At the GGA-PBE level, a Co3Cu(1 0 0) slab in I4/mmm (7.0 Å film) shows a net moment of 1.32 μB/atom.
According to GGA-PBE, the (110) surface of Co in Fm-3m (4.9 Å film) has a net moment of 1.74 μB/atom.
According to GGA-PBE, a TiVMnCo(1 1 0) slab in P4mm (8.3 Å film) has a net moment of 0.00 μB/atom.
At the AM05 level, the (11-20) surface of CoRhAl in P3m1 (6.7 Å film) shows a net moment of 0.49 μB/atom.
According to GGA-PBEsol, MnP in Pnma has a net moment of 0.61 μB/atom. Measurements on it find a saturation moment per atom of 0.65 μB (saturation moment per Mn atom).
According to RPBE, a CoCu(10-10) slab in P6_3/mmc (8.5 Å film) has a net moment of 0.80 μB/atom.
According to r2SCAN meta-GGA, L12 Co3Pt has a net moment of 1.55 μB/atom.
At the DFT-LDA level, an alpha′-CoFe(1 1 0) slab (15.8 Å film) shows a net moment of 2.20 μB/atom.
According to GGA-PBEsol, the (110) surface of L10 CoPt in P4/mmm (3.8 Å film) has a net moment of 1.27 μB/atom.
According to rVV10, a freestanding sheet of CdCl2-type CoCl2 in R-3m (1 layer) has a net moment of 1.00 μB/atom.
At the vdW-DF-C09 level, a LaCoSi(1 0 0) slab in P4/nmm (6.1 Å film) shows a net moment of 0.00 μB/atom.
At the vdW-DF2 level, CoPd in P-3m1 shows a net moment of 1.02 μB/atom. In experiments on CoPd (phase not stated), the saturation moment per atom is 1.16 μB.
According to DFT-LDA, the (010) surface of Li2CuO2 in Immm (7.2 Å film) has a net moment of 0.18 μB/atom.
According to GGA-PBE, CrVO4-type PVO4 in Cmcm (remark: not the ground state) has a net moment of 0.33 μB/atom.
According to GGA-PBE, a sheet of CrPtSe4 has a net moment of 0.39 μB/atom.
At the GGA-PBEsol level, a (110)-oriented slab of MnCoAl2 (about 8 Å thick, with Ga for the outermost Al) shows a net moment of 0.75 μB/atom.
At the GGA-PBE level, a (111)-oriented slab of MnNi3 (about 8 Å thick, with Co for the outermost Ni) shows a net moment of 1.65 μB/atom.
At the PBE+D3(BJ) level, a freestanding sheet of CrSiTe3 in R-3 (1 layer) shows a net moment of 0.60 μB/atom.
According to GGA-PBE, a NiFe(11-20) slab in R-3m (4.9 Å film) has a net moment of 1.75 μB/atom.
According to GGA-PBEsol, a (0001)-oriented slab of FeCo2 (about 12 Å thick ({111} on the underlying cubic axes), with Pt for the outermost Co) (remark: doubtful) has a net moment of 1.51 μB/atom.
According to DFT-LDA, bcc Fe (remark: doubtful: the cell isn't fully relaxed) has a net moment of 2.04 μB/atom. As measured, it has a saturation moment per atom of 2.22 μB (ground state).
According to GGA-PBEsol, Fe2Co2NiPt3 in I4mm has a net moment of 1.29 μB/atom.
At the GGA-PBE level, a CsCl-type FeAl(1 1 0) slab (16.3 Å film) shows a net moment of 0.53 μB/atom.
According to GGA-PBEsol, a LiFeF4(1 0 0) slab in Cmmm (9.7 Å film) (remark: not the ground state) has a net moment of 0.78 μB/atom.
According to GGA-PBE, a (11-20) film of ZrWC2 (about 9 Å thick (on the ordered crystal's own axes), with V for the outermost W) has a net moment of 0.07 μB/atom.
According to GGA-PBEsol, a ScTaRuFe(1 1 0) slab in P4mm (4.4 Å film) has a net moment of 0.31 μB/atom.
At the DFT-LDA level, B20 MnSi in P2_13 shows a net moment of 0.40 μB/atom. Measurements on it find a saturation moment per atom of 0.2 μB (B20, spontaneous moment per Mn; helimagnetic in zero field).
At the GGA-PBEsol level, a Mn2CoPd(1 1 0) slab in P4/mmm (4.1 Å film) shows a net moment of 2.31 μB/atom.
At the DFT-LDA level, HfVH4 in R-3m (remark: doubtful) shows a net moment of 0.06 μB/atom.
At the GGA-PBEsol level, a Heusler VMn2Al(1 1 0) slab (6.1 Å film) (remark: doubtful) shows a net moment of 0.78 μB/atom.
At the LAK level, MnFe2Ni in P4mm shows a net moment of 2.51 μB/atom.
At the GGA-PBEsol level, a (110)-oriented slab of NiPt (about 12 Å thick ({100} on the underlying cubic axes), with Si for the outermost Pt) shows a net moment of 0.17 μB/atom.